DFT results

We ran PBE+rVV10L on rhombohedral Sc3HfIr8 (space group #160) and found that its density of states within about 0.4 eV of the Fermi energy is 0.805 states/eV per atom.

When PtPd2NiSi2 (space group P3m1) is calculated with DFT-PBEsol, the mass per unit volume is 10.25 g/cc, the mean distance to the closest neighbouring atom is 2.390 Å, the unit-cell edge length a is 3.928 Å, the lattice parameter c is 6.337 Å and the ⟨d⟩ from the Pt site to its 11 NNs is 2.738 Å.